Calculated properties

isolated Cl adatom on Mo(211) by transition-state theory on PBEsol with r2SCAN+rVV10's prefactor (remark: the same calculation in r2SCAN+rVV10 missed its lab check on barriers) -> rate per path of hopping in the second easiest direction (25 °C) 140 s⁻¹, rate per path of hopping in the second easiest direction (100 °C) 19000 s⁻¹, rate per path of hopping in the second easiest direction (250 °C) 5e+06 s⁻¹, rate per path of hopping in the second easiest direction (400 °C) 1.1e+08 s⁻¹
In/RuAl(110) (single adatom, bare surface) by transition-state theory on rev-vdW-DF2 (remark: the same calculation in r2SCAN+rVV10 missed its lab check on barriers) -> rate per path of hopping in the second easiest direction (25 °C) 90 s⁻¹, rate per path of hopping in the second easiest direction (100 °C) 11000 s⁻¹, rate per path of hopping in the second easiest direction (250 °C) 2.8e+06 s⁻¹, rate per path of hopping in the second easiest direction (400 °C) 5.9e+07 s⁻¹
a single In adatom on bare NiSi(010), in the setting Pnma, whose b is the shortest axis by transition-state theory on RPBE with r2SCAN+rVV10's prefactor (remark: the same calculation in r2SCAN+rVV10 missed its lab check on barriers; probably depends on the cell's size; the thin slab distorts; the surface is metastable, as it has a lower form) -> rate per path of hopping in the second easiest direction (25 °C) 3200 s⁻¹, rate per path of hopping in the second easiest direction (100 °C) 220000 s⁻¹, rate per path of hopping in the second easiest direction (250 °C) 2.9e+07 s⁻¹, rate per path of hopping in the second easiest direction (400 °C) 4.3e+08 s⁻¹
isolated Fe adatom on Rh(110) by transition-state theory on PBEsol (remark: the same calculation in r2SCAN+rVV10 missed its lab check on barriers) -> rate per path of hopping in the second easiest direction (25 °C) 8.3e-14 s⁻¹, rate per path of hopping in the second easiest direction (100 °C) 1.1e-08 s⁻¹, rate per path of hopping in the second easiest direction (250 °C) 0.0078 s⁻¹, rate per path of hopping in the second easiest direction (400 °C) 14 s⁻¹
one Ni adatom on strained Cu(110) (εxx = εyy = +1.5%) by transition-state theory on PBEsol with r2SCAN+rVV10's prefactor (remark: not checked against measurements; the adatom is metastable, as it's lower once it enters or rearranges the surface) -> rate per path of hopping in the second easiest direction (25 °C) 5.2e-17 s⁻¹, rate per path of hopping in the second easiest direction (100 °C) 3.3e-11 s⁻¹, rate per path of hopping in the second easiest direction (250 °C) 0.00013 s⁻¹, rate per path of hopping in the second easiest direction (400 °C) 0.62 s⁻¹
isolated Ag adatom on H-terminated Ge(100)-(2×1) (one H per dimer atom) by transition-state theory on HSE06//r2SCAN+rVV10 with r2SCAN+rVV10's prefactor (remark: the same calculation in r2SCAN+rVV10 missed its lab check on barriers; it lies within the top layers, so is no ordinary adatom; it has partly or wholly broken a bond of the surface; the prefactor is assumed, and may be tenfold off) -> rate per path of hopping in the second easiest direction (25 °C) 280 s⁻¹, rate per path of hopping in the second easiest direction (100 °C) 24000 s⁻¹, rate per path of hopping in the second easiest direction (250 °C) 3.9e+06 s⁻¹, rate per path of hopping in the second easiest direction (400 °C) 6.4e+07 s⁻¹
Bi/GaAs(110) (single adatom, bare surface) by transition-state theory on r2SCAN+rVV10 (remark: this method missed its lab check on barriers) -> rate per path of hopping in the second easiest direction (25 °C) 5.8e-09 s⁻¹, rate per path of hopping in the second easiest direction (100 °C) 8.1e-05 s⁻¹, rate per path of hopping in the second easiest direction (250 °C) 4.3 s⁻¹, rate per path of hopping in the second easiest direction (400 °C) 1800 s⁻¹
one Al adatom on adsorbate-free anatase TiO2(101) by transition-state theory on HSE06//r2SCAN+rVV10 with r2SCAN+rVV10's prefactor (remark: the same calculation in r2SCAN+rVV10 missed its lab check on barriers; the adatom is metastable, as it's lower once it enters or rearranges the surface; it lies within the top layers, so is no ordinary adatom; the program warned about an electronic state) -> rate per path of hopping in the second easiest direction (25 °C) 5.9e-15 s⁻¹, rate per path of hopping in the second easiest direction (100 °C) 2.5e-09 s⁻¹, rate per path of hopping in the second easiest direction (250 °C) 0.0068 s⁻¹, rate per path of hopping in the second easiest direction (400 °C) 26 s⁻¹
a single Pd adatom on Si(100)-(2×1), with one H on each dimer atom by transition-state theory on HSE06//r2SCAN+rVV10 with r2SCAN+rVV10's prefactor (remark: the same calculation in r2SCAN+rVV10 missed its lab check on barriers; the adatom is metastable, as it's lower once it enters or rearranges the surface) -> rate per path of hopping in the second easiest direction (25 °C) 3900 s⁻¹, rate per path of hopping in the second easiest direction (100 °C) 230000 s⁻¹, rate per path of hopping in the second easiest direction (250 °C) 2.5e+07 s⁻¹, rate per path of hopping in the second easiest direction (400 °C) 3.3e+08 s⁻¹
a single Cu adatom on Ag(110) by transition-state theory on RPBE with r2SCAN+rVV10's prefactor (remark: the same calculation in r2SCAN+rVV10 missed its lab check on barriers) -> rate per path of hopping in the second easiest direction (25 °C) 0.00077 s⁻¹, rate per path of hopping in the second easiest direction (100 °C) 1.0 s⁻¹, rate per path of hopping in the second easiest direction (250 °C) 3900 s⁻¹, rate per path of hopping in the second easiest direction (400 °C) 370000 s⁻¹
a single Mn adatom on bare NiAl(110) by transition-state theory on r2SCAN+rVV10 (remark: this method missed its lab check on barriers) -> rate per path of hopping in the second easiest direction (25 °C) 280 s⁻¹, rate per path of hopping in the second easiest direction (100 °C) 28000 s⁻¹, rate per path of hopping in the second easiest direction (250 °C) 5.5e+06 s⁻¹, rate per path of hopping in the second easiest direction (400 °C) 1e+08 s⁻¹
a single Pb adatom on bare AlN(10-10) by transition-state theory on r2SCAN+rVV10 (remark: this method missed its lab check on barriers; assumes that the spin changes freely along the path) -> rate per path of hopping in the second easiest direction (25 °C) 5.8e-07 s⁻¹, rate per path of hopping in the second easiest direction (100 °C) 0.0037 s⁻¹, rate per path of hopping in the second easiest direction (250 °C) 80 s⁻¹, rate per path of hopping in the second easiest direction (400 °C) 20000 s⁻¹
isolated Au adatom on W(100) by transition-state theory on r2SCAN+rVV10 (remark: this method missed its lab check on barriers; the program warned about an electronic state; the slab's magnetism may be an artefact) -> rate per path of hopping in the second easiest direction (25 °C) 5500 s⁻¹, rate per path of hopping in the second easiest direction (100 °C) 260000 s⁻¹, rate per path of hopping in the second easiest direction (250 °C) 2.1e+07 s⁻¹, rate per path of hopping in the second easiest direction (400 °C) 2.4e+08 s⁻¹
isolated Fe adatom on siloxane-terminated α-quartz SiO2(0001) by transition-state theory on r2SCAN+rVV10 (remark: this method missed its lab check on barriers; a lower route may have been missed; the prefactor is assumed, and may be tenfold off) -> rate per path of hopping in the second easiest direction (25 °C) 2.2e+10 s⁻¹, rate per path of hopping in the second easiest direction (100 °C) 8.6e+10 s⁻¹, rate per path of hopping in the second easiest direction (250 °C) 4.4e+11 s⁻¹